Simulation summary

When Nb9Pd25Ge2 in No. 71 (intermediate pair) is calculated with HSE06 (remark: doubtful: it includes the strain energy of another functional's geometry), the defect pairing energy (negative when pairing is favourable) is 0.062 eV.
When PtNiCu3(010) in No. 44 (7.0 Å thick film) is calculated with EAM (force field), the E_surf is 2.0 J/m^2.
When Ba3PbCu4Te8 in No. 107 is calculated with OFR2, the theoretical bandgap energy is 0.0 eV.
When Sn3Si3C4Ge2 in No. 8 is calculated with LDA, the density of states within about 0.4 eV of the Fermi energy is 0.142 states/eV per atom.
We ran r²SCAN on Cu2ZnSiS3Se(010) in No. 8 (14.8 Å thick film) and found that its theoretical bandgap energy is 1.8 eV.
When ZrMnRh2 in Fm-3m is calculated with HSE06, the theoretical bandgap energy is 0.0 eV.
We ran rVV10 on a neutral Te-on-S antisite (site 2 of 5) in ZrMo3S5Te3 in P3m1 (36-atom cell) and found that its density of states within about 0.4 eV of the Fermi energy is 0.255 states/eV per atom, its electron spin polarization in an energy window around EF is 16.96 % and its maximum spin magnetic moment on a single atom is 0.269 μB.
When Ni on the Au site in CaAu2Al in No. 194 (Ni doping level: 6.25%) is calculated with r²SCAN+rVV10, the density of states within about 0.4 eV of the Fermi energy is 0.386 states/eV per atom.
We ran HSE06 on Nb4VSn2(0001) in No. 166 (13.1 Å thick film) and found that its density of states within about 0.2 eV of the Fermi energy is 0.450 states/eV per atom, its electron spin polarization in an energy window around EF is 11.23 % and its maximum spin magnetic moment on a single atom is 1.620 μB.
We ran PBEsol on NbW6Mo5(001) in No. 71 (20.1 Å thick film) and found that its work function Φ is 4.7 eV.
When Sr3Ga3Si2SbO14 in No. 150 is calculated with PBEsol+D3(BJ) (remark: doubtful: it includes the strain energy of another functional's geometry), the formation energy is -2.6 eV/atom.
We ran PET-MAD-S 1.6 (machine-learned potential) on VW7Mo4Pd4 in I4mm and found that its bulk elastic modulus is 223 GPa.
When MgAgCu(100) in No. 129 (7.6 Å thick film) is calculated with LDA, the density of states within about 0.2 eV of the Fermi energy is 0.341 states/eV per atom.
We ran r²SCAN on Al on the Si site in a sheet of SiTe2 (1 in every 8 substituted) and found that its cell length a is 6.827 Å, its b lattice parameter is 8.633 Å, its thickness between the outermost atoms is 4.014 Å, its mean distance between the dopant and its 4 nearest neighbours is 2.625 Å and its per-atom area change ΔA/A0 is -2.865 %.
We ran PET-OMat-S (machine-learned potential) on the (11-20) surface of HfTi2C2N in P3m1 (4.7 Å film) and found that its E_surf is 3.3 J/m^2.
When ZnMoN2(11-20) in No. 186 (4.3 Å thick film) is calculated with SG4 (remark: doubtful: it includes the strain energy of another functional's geometry), the E_surf is 2.2 J/m^2.
When Mg6RhAg2 in No. 164 is calculated with r²SCAN+D3(BJ), the density of states within about 0.4 eV of the Fermi energy is 0.340 states/eV per atom.
When Mo on the Ta site in MAX-phase Ta2GaC (1 in every 16 substituted) is calculated with PBEsol, the ΔE_sub is 0.8 eV.
We ran BEEF-vdW on CoNi(11-20) in No. 187 (4.9 Å thick film) and found that its density of states within about 0.2 eV of the Fermi energy is 1.479 states/eV per atom, its electron spin polarization in an energy window around EF is -76.56 % and its maximum spin magnetic moment on a single atom is 1.956 μB.
When the neutral Ni vacancy (site 5 of 6) in Pt5Ni6 in No. 1 (calculated in a cell of 33 atoms) is calculated with PBEsol, the average outward movement of the atoms coordinating the defect site is -0.018 Å and the maximum host-atom displacement is 0.044 Å.
When Y2InGaAl4 in No. 123 is calculated with LDA (remark: doubtful: it includes the strain energy of another functional's geometry), the ΔE_mix vs. P4/mmm YGaAl2 and P4/mmm YInAl2 is 2.637 meV per atom.
We ran HSE06 on Sb substituting for P (site 6 of 6) in In7P6As in Cm (5.56% Sb) and found that its theoretical largest energy gap near the Fermi level is 1.114 eV and its theoretical energy gap between occupied and unoccupied states is 1.114 eV.
When K3LaBr6(11-20) in No. 148 (16.5 Å thick film) is calculated with SOGGA (remark: doubtful: it includes the strain energy of another functional's geometry), the E_surf is 0.2 J/m^2.
We ran HSE06+D3(BJ) on a sheet of LuScS2Br2 in Pmm2 (1 layer) and found that its conduction-band effective mass is 1.02 m_e.
We ran LDA on a 2D form of CaO4Cl2 in No. 68 (2L) and found that its theoretical minimum vertical band gap is 2.819 eV.
When FeCo3Ga2(101) in No. 123 (8.1 Å thick film) is calculated with HSE06 (remark: doubtful: it includes the strain energy of another functional's geometry), the E_surf is 1.9 J/m^2.
We ran HSE06 on SrEuCa12 in R-3 and found that its density of states within about 0.4 eV of the Fermi energy is 1.030 states/eV per atom, its electron spin polarization in an energy window around EF is 8.36 % and its maximum spin magnetic moment on a single atom is 7.334 μB.
When the neutral N vacancy (site 4 of 5) in HfZr3NbN5 in No. 160 (30-atom supercell, referenced to the pure elements) is calculated with PBEsol, the formation energy is 3.4 eV.
We ran PET-OMat-S+D3(BJ) (machine-learned potential) on KCaBr3(10-11) in No. 148 (12.5 Å thick film) and found that its E_surf is 0.3 J/m^2.
We ran r²SCAN on a neutral Ba vacancy in Ba2MgAu4Zn3 in P-4m2 (30-atom cell) and found that its average outward movement of the atoms coordinating the defect site is -0.057 Å and its maximum host-atom displacement is 0.255 Å.
When Hf3Sn5B4N4 in Cm is calculated with r²SCAN, the density of states within about 0.4 eV of the Fermi energy is 0.285 states/eV per atom.
We ran HSE06 on MgCd2SSe2(11-20) in No. 156 (9.7 Å thick film) and found that its EA is 4.6 eV.